Computed values

Crystal & Case & Theory & Remark & Result \\
\hline
an isolated pair of neutral Os and Tl atoms & lowest electronic state found, relative to the separate atoms & scalar-relativistic r2SCAN & not checked against measurements & interaction energy (0.45 Å apart) 8064.4 eV; interaction energy (0.5 Å apart) 5593.3 eV; interaction energy (0.6 Å apart) 2893.7 eV; interaction energy (0.7 Å apart) 1614.3 eV; interaction energy (0.8 Å apart) 940.2 eV; interaction energy (0.9 Å apart) 566.3 eV \\
an isolated pair of neutral Lu and Hg atoms & lowest electronic state found, relative to the separate atoms & scalar-relativistic ωB97M-V & not checked against measurements & interaction energy (0.45 Å apart) 7532.9 eV; interaction energy (0.5 Å apart) 5302.9 eV; interaction energy (0.6 Å apart) 2688.8 eV; interaction energy (0.7 Å apart) 1475.0 eV; interaction energy (0.8 Å apart) 846.6 eV; interaction energy (0.9 Å apart) 502.5 eV \\
isolated neutral Os–Hg diatomic system & lowest electronic state found, relative to the separate atoms & scalar-relativistic CCSD(T) & not checked against measurements; lacks spin-orbit coupling, which matters here & interaction energy (2.2 Å apart) 1.920 eV \\